| formula | symmetry | theory | remark | compression modulus [GPa] |
|---|---|---|---|---|
| tetragonal Ni8Ag2Cu2SnSb3 | I4/mmm, #139 | PET-OMat-S (machine-learned potential) | - | 135 |
| TiVSi4 | P2/c | MACE-MPA-0 (machine-learned potential) | - | 162 |
| monoclinic GeSn4SiN8 | Pm, #6 | MACE-MPA-0 (machine-learned potential) | - | 139 |
| tetragonal Co-Cu-Al compound CoCuAl | I4mm, #107 | PBEsol | - | 175 |
| AuCdSn2 | P-3m1 | PET-MAD-S 1.6 (machine-learned potential) | - | 56 |
| rhombohedral magnesium cadmium zinc oxide (Mg2CdZn3O6) | R3, #146 | r2SCAN | - | 131 |
| trigonal HfMoCN | P3m1, #156 | PBE | - | 279 |
| rhombohedral Sn2Si3C2Ge3 | R3m, #160 | SevenNet-l3i5 (machine-learned potential) | doubtful: it relaxed to a cell whose proportions differ from the given one's by over 8% | 84 |